{"compound": "Ti4C2AsSe", "space_group": "P-6m2", "system": "neutral Ti vacancy (site 2 of 2), 32-atom cell", "method": "LAK", "mean density of states in a window of roughly ±0.4 eV centred on E_F [states/eV per atom]": 0.467}
{"compound": "YSc2Cu", "space_group": "Cmcm", "system": "neutral Cu antisite on the Sc site (Cu_Sc), cell size N_atoms = 32", "method": "r2SCAN meta-GGA", "greatest distance moved by any host atom [Å]": 0.221}
{"compound": "BaAg3In4", "space_group": "P4/mmm", "system": "neutral Ag vacancy (V_Ag) (5-fold site), cell size N_atoms = 32", "method": "HSE12", "mean density of states in a window of roughly ±0.4 eV centred on E_F [states/eV per atom]": 0.356}
{"compound": "TiFeIrGa", "space_group": "F-43m", "system": "Pt substitutional on Ir (Pt_Ir), substituted fraction x = 1/8", "method": "r2SCAN meta-GGA", "remark": "doubtful", "a [Å]": 5.972, "average of the 8 shortest interatomic distances from the doping site [Å]": 2.603, "change in average atomic volume [%]": 0.799}
{"compound": "V3CoGaSe8", "space_group": "R3m", "system": "As substitutional on Se (As_Se) (next to 1 Ga and 3 V), substituted fraction x = 1/16", "method": "DFT-LDA", "remark": "doubtful: the average over energy may be far from the value at the Fermi level itself, and can even change the other way", "mean density of states in a window of roughly ±0.4 eV centred on E_F [states/eV per atom]": 0.637, "spin polarisation in the vicinity of the Fermi level [%]": -1.55}
{"compound": "Sr2BiF2", "space_group": "I4/mmm", "system": "(101) surface, 15.5 Å thin film", "method": "HSEsol", "mean density of states in a window of roughly ±0.2 eV centred on E_F [states/eV per atom]": 0.077}
{"compound": "Cu2Sb-type manganese aluminum germanide", "space_group": "P4/nmm", "system": "Ru substitutional on Mn (Ru_Mn), substituted fraction x = 1/8", "method": "PBEsol+DMFT", "largest long-lived d-shell local moment in the paramagnetic state [μ_B]": 2.266, "maximum short-time (τ = 0) d-shell moment [μ_B]": 2.775}
{"compound": "CsRbTlBi", "space_group": "Imm2", "method": "r2SCAN+SOC", "remark": "doubtful: it includes the strain energy of another functional's geometry", "enthalpy of formation [eV/atom]": -0.44}
{"compound": "PdP2S6", "space_group": "C2", "system": "free-standing 2D crystal, 1-layer", "method": "rev-vdW-DF2", "remark": "doubtful: it includes the strain energy of another functional's geometry", "enthalpy of formation [eV/atom]": -0.22}
{"compound": "Sr6GeN2", "space_group": "C2/m", "system": "(010) surface, 5.3 Å thin film", "method": "r2SCAN meta-GGA", "computed electronic band gap [eV]": 0.00}
{"compound": "AgF2H", "space_group": "R-3m", "system": "neutral F vacancy (V_F), cell size N_atoms = 32", "method": "HSE06 hybrid DFT", "computed occupied-unoccupied gap [eV]": 0.625, "net spin magnetization integrated over the cell [μ_B]": 0.999, "maximum local spin moment [μ_B]": 0.128}
{"compound": "Mg3Zr2", "space_group": "R-3m", "method": "HISS", "mean density of states in a window of roughly ±0.4 eV centred on E_F [states/eV per atom]": 0.489}
{"compound": "NbTeI3", "space_group": "P2/c", "system": "sheet, 1 layer", "method": "rev-vdW-DF2", "computed electronic band gap [eV]": 0.62}
{"compound": "MgZrN2", "space_group": "I41/amd", "system": "(110) surface, 11.0 Å thin film", "method": "DFT-LDA", "remark": "doubtful: it includes the strain energy of another functional's geometry", "specific surface energy [J m⁻²]": 2.85}
{"compound": "Ga3Al3As4Sb2", "space_group": "Pmm2", "system": "neutral Ga self-interstitial (Ga_i), vs. pure elements, 24 atoms/cell", "method": "DFT-LDA", "remark": "doubtful: it includes the strain energy of another functional's geometry", "energy of formation [eV]": 1.73}
{"compound": "BaSr2Pd", "space_group": "Cmcm", "method": "r2SCAN-L", "remark": "doubtful: it includes the strain energy of another functional's geometry", "enthalpy of formation [eV/atom]": -0.34}